Calculated properties

## monoclinic Al3Te2Se [C2/m, #12]
HISS results
density of states within about 0.4 eV of the Fermi level: 0.339 states/eV per atom

## tetragonal PtPdAgSi [P4mm, #99]
DFT-PBEsol results
density of states within about 0.2 eV of the Fermi level: 0.284 states/eV per atom
mean Fermi velocity: 7.136 10⁵ m/s
shear modulus (Hill average): 46.93 GPa
Young's modulus (Hill average): 129.1 GPa
elastic constant C11: 240.9 GPa
elastic constant C12: 158.3 GPa

## orthorhombic Pt3In [Cmmm, #65]
r²SCAN+SOC results
density of states within about 0.2 eV of the Fermi level: 0.489 states/eV per atom
mean Fermi velocity: 4.406 10⁵ m/s
energy relative to the Pm-3m structure: 92.46 meV/atom

## 2H-barium nickelate [P63/mmc, #194], (10-10) plane strained biaxially by -1.5%
MACE-MPA-0 (machine-learned potential) results
energy relative to the unstrained cell: 4.162 meV/atom
mean in-plane stress, positive in tension: -3.271 GPa

## monoclinic GaAlB2As3P [Pm, #6]
DFT-PBEsol results
Vickers hardness (empirical estimate): 9.928 GPa
longitudinal speed of sound in a polycrystal: 6.418 km/s
transverse speed of sound in a polycrystal: 3.842 km/s
elastic Debye temperature: 488.1 K

## trigonal calcium nitride [P-3m1, #164]
DFT (r2SCAN) results
volume: 17.3 Å³/atom

## trigonal SrAg2S2 [P-3m1, #164]
PBE0+SOC results
calculated band gap: 2.58 eV

## monoclinic NiAuBi3 [P21/m, #11], shear strain of +6.75% between the [010] and [001] directions
hybrid DFT (HSE06) results
calculated band gap: 0.00 eV